First-principles data

## RhCu8 [I4/mmm]
r2SCAN results
remark: metallic, and in good metals electrons carry most of the heat
electronic thermal conductivity by Wiedemann Franz at 300 K: 160 W/(m K)
bulk over shear modulus: 3.15
longitudinal sound speed: 5.09 km/s
transverse sound speed: 2.40 km/s
mean sound speed: 2.71 km/s
Debye temperature: 354 K
minimum lattice thermal conductivity: 1.1 W/(m K)

## hexagonal Sc2TiB6 [P6/mmm, No. 191]
r2SCAN results
remark: metallic, and in good metals electrons carry most of the heat
electronic thermal conductivity by Wiedemann Franz at 300 K: 66 W/(m K)
bulk over shear modulus: 0.96
longitudinal sound speed: 11.4 km/s
transverse sound speed: 7.54 km/s
mean sound speed: 8.25 km/s
Debye temperature: 1160 K
minimum lattice thermal conductivity: 3.3 W/(m K)

## tetragonal LaAuAl5 [P4/mmm, No. 123]
r2SCAN results
remark: metallic, and in good metals electrons carry most of the heat
electronic thermal conductivity by Wiedemann Franz at 300 K: 32 W/(m K)
bulk over shear modulus: 1.56
longitudinal sound speed: 5.16 km/s
transverse sound speed: 3.03 km/s
mean sound speed: 3.36 km/s
Debye temperature: 368 K
minimum lattice thermal conductivity: 0.84 W/(m K)

## tetragonal Sr2RhAuN [P4/mmm, No. 123]
r2SCAN results
remark: metallic, and in good metals electrons carry most of the heat
electronic thermal conductivity by Wiedemann Franz at 300 K: 96 W/(m K)
bulk over shear modulus: 1.99
longitudinal sound speed: 4.09 km/s
transverse sound speed: 2.24 km/s
mean sound speed: 2.50 km/s
Debye temperature: 266 K
minimum lattice thermal conductivity: 0.61 W/(m K)

## hexagonal Y2Zn2Te [P-6m2, No. 187]
r2SCAN results
remark: metallic, and in good metals electrons carry most of the heat
electronic thermal conductivity by Wiedemann Franz at 300 K: 11 W/(m K)
bulk over shear modulus: 1.83
longitudinal sound speed: 4.45 km/s
transverse sound speed: 2.50 km/s
mean sound speed: 2.79 km/s
Debye temperature: 286 K
minimum lattice thermal conductivity: 0.63 W/(m K)

## ZrTiGe2Sb2 [P4mm]
r2SCAN results
remark: metallic, and in good metals electrons carry most of the heat
electronic thermal conductivity by Wiedemann Franz at 300 K: 28 W/(m K)
bulk over shear modulus: 1.29
longitudinal sound speed: 5.43 km/s
transverse sound speed: 3.35 km/s
mean sound speed: 3.70 km/s
Debye temperature: 406 K
minimum lattice thermal conductivity: 0.92 W/(m K)

## cubic Ca6Mg2O [Fm-3m, No. 225]
r2SCAN results
remark: metallic, and in good metals electrons carry most of the heat
electronic thermal conductivity by Wiedemann Franz at 300 K: 21 W/(m K)
bulk over shear modulus: 2.21
longitudinal sound speed: 5.02 km/s
transverse sound speed: 2.67 km/s
mean sound speed: 2.98 km/s
Debye temperature: 286 K
minimum lattice thermal conductivity: 0.60 W/(m K)

## rhombohedral Sr2CuGa [R3m, No. 160]
r2SCAN+rVV10 results
remark: metallic, and in good metals electrons carry most of the heat
electronic thermal conductivity by Wiedemann Franz at 300 K (r2SCAN): 16 W/(m K)
bulk over shear modulus: 2.20
longitudinal sound speed: 3.03 km/s
transverse sound speed: 1.61 km/s
mean sound speed: 1.80 km/s
Debye temperature: 167 K
minimum lattice thermal conductivity: 0.34 W/(m K)

## rhombohedral Rh4SiP [R-3m, No. 166]
r2SCAN results
remark: metallic, and in good metals electrons carry most of the heat
electronic thermal conductivity by Wiedemann Franz at 300 K: 120 W/(m K)
bulk over shear modulus: 3.28
longitudinal sound speed: 6.00 km/s
transverse sound speed: 2.79 km/s
mean sound speed: 3.14 km/s
Debye temperature: 387 K
minimum lattice thermal conductivity: 1.1 W/(m K)

## tetragonal Sc3MgRu2 [P4/mmm, No. 123]
r2SCAN results
remark: metallic, and in good metals electrons carry most of the heat
electronic thermal conductivity by Wiedemann Franz at 300 K: 60 W/(m K)
bulk over shear modulus: 1.97
longitudinal sound speed: 5.20 km/s
transverse sound speed: 2.86 km/s
mean sound speed: 3.19 km/s
Debye temperature: 357 K
minimum lattice thermal conductivity: 0.86 W/(m K)

## tetragonal NbRh2Cu [P4/mmm, No. 123]
r2SCAN results
remark: metallic, and in good metals electrons carry most of the heat
electronic thermal conductivity by Wiedemann Franz at 300 K: 60 W/(m K)
bulk over shear modulus: 2.27
longitudinal sound speed: 5.95 km/s
transverse sound speed: 3.13 km/s
mean sound speed: 3.50 km/s
Debye temperature: 432 K
minimum lattice thermal conductivity: 1.2 W/(m K)

## tetragonal ZrPd6In [P4/mmm, No. 123]
r2SCAN results
remark: metallic, and in good metals electrons carry most of the heat
electronic thermal conductivity by Wiedemann Franz at 300 K: 89 W/(m K)
bulk over shear modulus: 2.39
longitudinal sound speed: 4.93 km/s
transverse sound speed: 2.55 km/s
mean sound speed: 2.86 km/s
Debye temperature: 338 K
minimum lattice thermal conductivity: 0.88 W/(m K)